We ran r²SCAN on the Ti5Co6Zn (001) surface in Immm (6.2 Å thick film) (remark: doubtful) and found that its surface energy γ is 2.6 J m-2. We ran PBEsol on the Pd3AgCu2 (10-10) surface in P-3m1 (4.7 Å thick film) and found that its surface energy γ is 1.8 J m-2. We ran PET-OMAD-S (machine-learned potential) on the (11-20) surface of Ru5Pt in P-6m2 (6.8 Å film) and found that its surface energy γ is 3.3 J m-2. When the CaHf2Ir2 (100) surface in I4/mmm (4.4 Å thick film) is calculated with vdW-DF-cx (remark: doubtful: it includes the strain energy of another functional's geometry), the surface energy γ is 1.9 J m-2. When the Ba2AuP (110) surface in Fm-3m (13.8 Å thick film) is calculated with LDA (remark: doubtful: it includes the strain energy of another functional's geometry), the surface energy γ is 0.6 J m-2. When the SrMg2AuGa (100) surface in I4mm (8.9 Å thick film) is calculated with PET-OMAD-S (machine-learned potential), the surface energy γ is 0.8 J m-2. We ran PET-MAD-S 1.6 (machine-learned potential) on the MgAu7Al2 (110) surface in I4/mmm (6.4 Å thick film) and found that its surface energy γ is 1.0 J m-2. When the VNiSi (010) surface in Pnma (5.3 Å thick film) is calculated with PBEsol (remark: doubtful), the surface energy γ is 2.9 J m-2.